First-principles data

In3AsP2 (space group Cc, monoclinic) by HSE06 + SOC -> Seebeck coefficient S of the undoped material at 600 K -626 μV K⁻¹, Seebeck coefficient S of the undoped material at 900 K -393 μV K⁻¹
BaIr2B2 (space group I4/mmm, tetragonal) by r2SCAN + SOC (remark: The undoped crystal's own electrons and holes change the coefficient by 10 μV/K or more up to 10²¹ per cm³ at 300 K, up to 10²¹ at 600 K and up to 10²¹ at 900 K, and the second set's often at heavier doping and lower temperature too. Those values hang on the overlap, and on giving electrons and holes the same relaxation time. r2SCAN can close a real gap. HSE06 gives these bands no gap) -> intrinsic a-axis thermopower at 300 K 10 μV K⁻¹, intrinsic a-axis thermopower at 600 K 19 μV K⁻¹, intrinsic a-axis thermopower at 900 K 23 μV K⁻¹, intrinsic S_cc(300 K) -11 μV K⁻¹, intrinsic S_cc(600 K) -24 μV K⁻¹, intrinsic S_cc(900 K) -37 μV K⁻¹